Simulation summary

According to LDA, ScHfNO2 (space group I212121) (-1% biaxial strain in the (001) plane) has a mean electron mass of 0.56 m_e.

At the HSE06+D3(BJ) level, C10H12N2 (space group P21/c, #14) (external pressure of 1 GPa) shows a mean electron mass of 1.23 m_e.

According to HSE06, Na2ZnSnSe4 (space group I-42m, #121) (external pressure of 2 GPa) (remark: doubtful) has a mean electron mass of 0.22 m_e.

According to MS-B86bl, LiAg2TaSe4 (space group P-42m, #111) has a mean electron mass of 1.17 m_e.

According to r2SCAN, IrSbTe (space group P213, #198) (ε_biax = +1% in the (111) plane) has a mean electron mass of 0.98 m_e.

At the mBJ level, lanthanum lutetium oxide (space group P3m1, #156) (remark: doubtful) shows a mean electron mass of 7.35 m_e.

According to HSE06+D3(BJ), C16H11IO (space group P1, #1) (external pressure of 2 GPa) has a mean electron mass of 2.10 m_e.

According to r2SCAN, Li3AgCl4 (space group R3m) has a mean electron mass of 0.72 m_e.

At the r2SCAN level, Mg3Y2O6 (space group R3m, #160) (remark: doubtful) shows a mean electron mass of 0.69 m_e.

At the r2SCAN level, tin selenide (space group I4/m, #87) (ε_biax = +1.6% in the (001) plane) shows a mean electron mass of 0.52 m_e.

At the r2SCAN+rVV10 level, PbCdSe2 (space group Pmmn, #59) shows a mean electron mass of 0.28 m_e.

According to r2SCAN, Sr2SnGeP4 (space group I-4, #82) has a mean electron mass of 0.52 m_e.

At the LDA level, In4Ga2Se5S (space group P3m1, #156) (external pressure of 2 GPa) (remark: doubtful: the gap is so narrow that the bands may be inverted) shows a mean electron mass of 0.06 m_e.

According to r2SCAN, CsAlS2 (space group C2/c, #15) has a mean electron mass of 0.34 m_e.

At the TASK level, Mg4Hg4S7Se (space group P3m1) shows a mean electron mass of 0.21 m_e.

According to r2SCAN+D3(BJ), C10H10O4S2 (space group P-1, #2) (external pressure of 4 GPa) has a mean electron mass of 1.31 m_e.

According to PBEsol, B7NP6 (space group I-4m2) has a mean electron mass of 0.32 m_e.

According to rSCAN, gamma-nitrogen (N) has a mean electron mass of 1.21 m_e.

According to PBEsol+D3, delafossite copper gallium oxide (under +3.38% shear between [1-100] and [0001]) has a mean electron mass of 0.44 m_e.

According to PBEsol, LuBiC3N6 (space group R3) (+2% biaxial strain in the (0001) plane, other dimensions held) has a mean electron mass of 1.12 m_e.

According to GLLB-SC, antimony trisulfide (space group R-3c, #167) (external pressure of 1.5 GPa) (remark: doubtful) has a mean electron mass of 0.31 m_e.

According to HSE06, CdAlNO (space group Pmc21, #26) (cell parameters taken from ZnAlNO) has a mean electron mass of 0.29 m_e.

According to PBEsol, InGaAl8As4P6 (space group Pm, #6) (ε_biax = +1.5% in the (001) plane) (remark: doubtful) has a mean electron mass of 0.33 m_e.

At the vdW-DF-cx level, BaGa2Al2O7 (space group R32, #155) shows a mean electron mass of 0.46 m_e.

At the PBEsol level, InAl3P2SbAs (space group Cm, #8) (ε_biax = -1% in the (100) plane) (remark: doubtful) shows a mean electron mass of 0.14 m_e.

According to r2SCAN+rVV10, C11H12FIN4O3 (space group P1, #1) has a mean electron mass of 1.83 m_e.

According to r2SCAN, Al2B4N3As3 (space group Amm2, #38) has a mean electron mass of 0.43 m_e.

At the TASK level, N3Cl (space group Cmc21) (at 4 GPa) shows a mean electron mass of 1.59 m_e.

According to SCAN+rVV10, carbon tetrabromide (space group I-42m, #121) (external pressure of 1 GPa) has a mean electron mass of 1.02 m_e.

According to PBEsol, Sb4SiSe8 (space group F-43m, #216) has a mean electron mass of 0.20 m_e.

According to PBEsol, Pb2Mg6Se4Te3S (space group Fmm2, #42) has a mean electron mass of 0.33 m_e.

According to r2SCAN, Ca3HfTiO7 (space group I4mm) (at 8 GPa) has a mean electron mass of 0.67 m_e.